HSE06 with spin-orbit coupling gives Mg3AsP (P3m1) an E_g,dir − E_g (HSE06+SOC) of 0.50 eV and a HSE06 band gap reduction due to spin-orbit coupling of 0.02 eV.

HSE06 with spin-orbit coupling gives GaAl5Sb4As2 (P-4m2) an E_g,dir − E_g (HSE06+SOC) of 0.00 eV and a HSE06 band gap reduction due to spin-orbit coupling of 0.22 eV.

HSE06 with spin-orbit coupling predicts that BaNb2O4 (Pbcm) has an E_g,dir − E_g (HSE06+SOC) of 0.06 eV and a HSE06 band gap reduction due to spin-orbit coupling of 0.00 eV.

HSE06 with spin-orbit coupling gives InAlSi2Se4S2 (P1) an E_g,dir − E_g (HSE06+SOC) of 0.17 eV and a HSE06 band gap reduction due to spin-orbit coupling of 0.03 eV.

HSE06 with spin-orbit coupling predicts that Tl3SbSe4 (I-43m) has an E_g,dir − E_g (HSE06+SOC) of 0.17 eV and a HSE06 band gap reduction due to spin-orbit coupling of 0.07 eV.

HSE06 with spin-orbit coupling gives ordered Mg0.5Hg0.5Te (Pmc21) an E_g,dir − E_g (HSE06+SOC) of 0.00 eV and a HSE06 band gap reduction due to spin-orbit coupling of 0.28 eV.

HSE06 with spin-orbit coupling gives NaAgSnTe2 (P4/nmm) an E_g,dir − E_g (HSE06+SOC) of 0.00 eV and a HSE06 band gap reduction due to spin-orbit coupling of 0.13 eV.

HSE06 with spin-orbit coupling predicts that CuZnAlTe3 (Cm) has an E_g,dir − E_g (HSE06+SOC) of 0.02 eV and a HSE06 band gap reduction due to spin-orbit coupling of 0.16 eV.

HSE06 with spin-orbit coupling predicts that ordered BeTe0.25Se0.75 (P3m1) has an E_g,dir − E_g (HSE06+SOC) of 0.53 eV and a HSE06 band gap reduction due to spin-orbit coupling of 0.32 eV.

HSE06 with spin-orbit coupling predicts that copper zinc silicon selenide (Pc) has an E_g,dir − E_g (HSE06+SOC) of 0.00 eV and a HSE06 band gap reduction due to spin-orbit coupling of 0.08 eV.